First-principles data

Task: estimate the PBEsol on HSE06 geometries result for a pair made of a vacant Ga site and an Al atom occupying a Ga lattice site in wurtzite GaN (P63mc) (charge -1, spin 1, about C1 symmetry, nucleus: Ga with 4 N at 1.93 to 1.98 Å, 1.93 Å from the atom with the most spin) (remark: the isotropic part lacks core polarization).
Answer: isotropic hf interaction constant a of ⁶⁹Ga -38.1 MHz and ⁶⁹Ga anisotropic hyperfine parameter b (A∥ = a + 2b) 0.54 MHz